Simulation summary

Formula, System, Functional, Remark, Thermochemical threshold Eth(0 K) [eV]
gas-phase dissociative ionization e⁻ + Sn(NMe2)2 → Sn(NMe2) + NMe2⁺ + 2 e⁻, -, r2SCAN-D4//ωB97X-D3(BJ), "not checked against measurements; a ground state's spin is unsure; the ion is taken intact, though it has a lower isomer", 10.96
the gas-phase dissociative ionization e⁻ + SiH2(C2H4) → SiH2 + C2H4⁺ + 2 e⁻, -, r2SCAN-D4//ωB97X-D3(BJ), not checked against measurements, 12.37
gas-phase ion-pair formation e⁻ + Sn(vinyl) → Sn⁺ + C2H3⁻ + e⁻, -, ωB97M-V//ωB97X-D3(BJ), not checked against measurements, 8.99
gas-phase dissociative ionization e⁻ + PhCOOH → C7H5O2⁺ (SMILES [O]C(=O)c1ccccc1) (rearranged) + H + 2 e⁻, parent molecule: benzoic acid, r2SCAN-D4//ωB97X-D3(BJ), -, 11.95
reaction Si(CF₃)F₂(g) + e⁻ → SiF₂⁺(g) + CF₃(g) + 2e⁻, -, PBE0-D3(BJ)//ωB97X-D3(BJ), not checked against measurements, 12.09
gas-phase dissociative electron attachment e⁻ + Sn(tBu) → Sn⁻ + tBu, -, PBE0-D3(BJ)//ωB97X-D3(BJ), not checked against measurements, 0.43
the gas-phase ion-pair formation e⁻ + InCp → In⁺ + Cp⁻ + e⁻, -, r2SCAN-D4//ωB97X-D3(BJ), not checked against measurements, 7.34
the gas-phase dissociative electron attachment e⁻ + GaMe3(C2H4) → GaMe2(C2H4) + CH3⁻, -, B2GP-PLYP-D3(BJ)//ωB97X-D3(BJ), not checked against measurements, 2.74
gas-phase dissociative ionization e⁻ + BCl2(Me-amd) → BCl2 + Me-amd⁺ (rearranged) + 2 e⁻, "Me-amd: N,N'-dimethylacetamidinato", PBE0-D3(BJ)//ωB97X-D3(BJ), not checked against measurements, 13.44
gas-phase electron-impact dissociative ionization AlCl₂(NCO) + e⁻ → NCO⁺ + AlCl₂ + 2e⁻, -, CCSD(T)//ωB97X-D3(BJ), not checked against measurements, 16.90
the gas-phase dissociative ionization e⁻ + CuH(hfac) → CuH + hfac⁺ (rearranged) + 2 e⁻, hfac: hexafluoroacetylacetonato, r2SCAN-D4//ωB97X-D3(BJ), not checked against measurements, 13.19
reaction CClI₃(g) + e⁻ → CI₃(g) + Cl⁻(g), -, ωB97M-V//ωB97X-D3(BJ), not checked against measurements, -0.74
electron-impact cracking of RhFCl₂ gas to RhCl₂⁺ + F + 2e⁻, -, r2SCAN-D4//ωB97X-D3(BJ), not checked against measurements; a ground state's spin is unsure, 13.02
gas-phase dissociative electron attachment e⁻ + PO(OMe)2 → PO(OMe) + OCH3⁻, -, CCSD(T)//ωB97X-D3(BJ), not checked against measurements, 0.32
the gas-phase dissociative ionization e⁻ + GeCl2(PH3) → GeCl2⁺ + PH3 + 2 e⁻, -, PBE0-D3(BJ)//ωB97X-D3(BJ), not checked against measurements, 10.51
the gas-phase dissociative ionization e⁻ + C2F5Br → CF2BrCF2⁺ + F + 2 e⁻, parent molecule: bromopentafluoroethane, ωB97M-V//ωB97X-D3(BJ), -, 13.99